RPBE at r2SCAN's lattice gives an O dopant on a N site paired with a B dopant on an Al site in aluminum nitride (AlN) (charge state 0, Cs symmetry) an average distance between the defect B atom and 3 neighboring N atoms of 1.591 angstrom and an average distance between the defect O atom and 3 neighboring Al atoms of 1.833 angstrom.